Calculated properties

Cu$_2$LaZn$_4$ (101) surface [I4/mmm, No. 139], 8.0 Å film by HSEsol => calculated E$_g$ 0.00 eV
La$_4$SbSe$_2$Sn [P2/m, No. 10], neutral Sn-site vacancy, 32-atom cell, from the pure elements by DFT-r2SCAN => formation energy 2.69 eV
GaIn$_4$Mg$_5$ [P4/mmm, No. 123] by DFT-r2SCAN => unit-cell edge length a 3.176 Å, c-axis length 21.66 Å
Mo$_2$NbTi [Fm-3m, No. 225], neutral Mo-site vacancy, 32-atom cell by DFT-r2SCAN => average outward relaxation of the first-neighbor shell around the defect -0.042 Å, largest displacement of a host atom 0.049 Å
Pt$_3$S$_8$Sn [P2/m, No. 10], nanosheet, 2 layers by HSE12s => electron affinity (EA) 4.60 eV
AuCuNi$_2$ (100) surface [I-4m2, No. 119], 7.3 Å film by DFT-r2SCAN (remark: doubtful) => γ$_{surf}$ 1.79 J m⁻²
Ag$_4$SbSe$_4$ (110) surface [C2/m, No. 12], 7.4 Å film by DFT-r2SCAN (remark: doubtful: it includes the strain energy of another functional's geometry) => γ$_{surf}$ 0.27 J m⁻²
CoIr$_2$Zn (110) surface [P4mm, No. 99], 5.7 Å film by DFT-PBEsol => calculated E$_g$ 0.00 eV
post-titanite CaGe$_2$O$_5$, Ag substituting for Ca, 1 in 4 by DFT-r2SCAN => substitution energy E$_{sub}$ 8.10 eV
CCrN$_4$Ti$_4$ [C2/m, No. 12], neutral N-site vacancy (next to 1 Cr and 5 Ti), 30-atom cell by BEEF-vdW (remark: not the ground state) => density of electronic states g(E) within roughly 0.4 eV on either side of the Fermi level 0.433 states/eV per atom, spin polarization around the Fermi energy 0.12 %, total spin magnetic moment of the cell 4.881 μB, largest atomic spin magnetic moment 2.009 μB
Al$_3$Ga$_7$ [P-1, No. 2], neutral Ga-site vacancy (site 2 of 4), 30-atom cell by DFT (LDA) => density of electronic states g(E) within roughly 0.4 eV on either side of the Fermi level 0.396 states/eV per atom
IrScSn (10-10) surface [P-62m, No. 189], 6.5 Å film by DFT-r2SCAN => density of electronic states g(E) within roughly 0.2 eV on either side of the Fermi level 0.655 states/eV per atom
AuBiAs [P213], (001) surface, 6.6 Å film by DFT-r2SCAN => calculated E$_g$ 0.24 eV
MoNb$_3$W$_4$ [P4mm, No. 99] by DFT-PBEsol => bulk elastic modulus 258 GPa
Al$_6$CoGa$_2$ (10-10) surface [P-62m, No. 189], 17.8 Å film by DFT-HSE06 (remark: doubtful: it includes the strain energy of another functional's geometry) => γ$_{surf}$ 0.98 J m⁻²
Pd$_3$PtW$_2$, thin film exposing the (110) face, about 9 Å thick (on the ordered crystal's own axes), with Ag for the outermost Pd by rev-vdW-DF2 => density of electronic states g(E) within roughly 0.2 eV on either side of the Fermi level 0.598 states/eV per atom
InMnTi$_2$ (110) surface [P4/mmm, No. 123], 4.3 Å film by DFT-r2SCAN => electron work function 4.42 eV
SrCu2Sn [P63/mmc], (10-10) surface, 7.6 Å film by DFT-HSE06 (remark: doubtful) => density of electronic states g(E) within roughly 0.2 eV on either side of the Fermi level 0.316 states/eV per atom
Al$_3$Cd$_2$InO$_8$ [R-3m, No. 166] by MACE-MPA-0 (machine-learned potential) => E$_{form}$ -2.31 eV/atom
BaInZn (010) surface [C2/m, No. 12], 10.0 Å film by DFT-HSE06 => density of electronic states g(E) within roughly 0.2 eV on either side of the Fermi level 0.548 states/eV per atom
Bi$_2$O$_5$Sr$_2$ [P2$_1$/c, No. 14], Sb substituting for Bi, 1 in 8 by DFT-PBEsol => substitution energy E$_{sub}$ -0.56 eV
Y3GeTe2 [C2/m], (010) surface, 19.0 Å film by PET-OMat-S (machine-learned potential) => γ$_{surf}$ 1.20 J m⁻²
CuGaO$_4$Si [I2$_1$2$_1$2$_1$, No. 24] by DFT-HSE06 => calculated largest spacing between adjacent energy levels near the Fermi level 2.155 eV, calculated electronic gap between occupied and empty levels 2.155 eV
GeHgS, thin film exposing the (11-20) face, about 9 Å thick, with Si for the outermost Ge by DFT-r2SCAN => ionization energy 5.34 eV
In8Te5SeS2, sheet by DFT-HSE06 => calculated E$_g$ 1.99 eV
B$_2$GaTa$_5$ [Fmmm, No. 69], neutral antisite Ga on the Ta sublattice (14-fold site), 32-atom cell, from the pure elements by vdW-DF-cx (remark: doubtful: it includes the strain energy of another functional's geometry) => formation energy 1.24 eV
HfMo$_4$O$_{16}$Zr [C2/m, No. 12] by HSE06+D3(BJ) => calculated E$_g$ 4.37 eV
PPdSr [Amm2, No. 38] by vdW-DF2 => cell volume per atom 24.0 A^3/atom
Hf$_5$In [P-62m, No. 189], Ti substituting for Hf (next to 10 Hf and 2 In), 1 in 30 by DFT-r2SCAN => substitution energy E$_{sub}$ 0.10 eV
CdSe$_2$Te$_3$Zn$_4$ [Cm, No. 8], P substituting for Te (next to 3 Cd and 1 Zn), 1 in 9 by DFT-PBEsol (remark: doubtful: the moment doesn't fit the electron count, so bands are partly filled on this k-mesh) => calculated largest spacing between adjacent energy levels near the Fermi level 0.257 eV, calculated electronic gap between occupied and empty levels 0.000 eV
Ba$_2$F$_6$Ni [P-3m1, No. 164] by WC => cell volume per atom 14.1 A^3/atom
orthorhombic-II HfO$_2$, Li substituting for Hf, 1 in 8 by DFT-PBEsol => unit-cell edge length a 5.538 Å, lattice constant b 3.264 Å, c-axis length 6.472 Å, average distance from the impurity site to the 9 nearest atoms 2.348 Å, relative change in volume per atom -0.421 %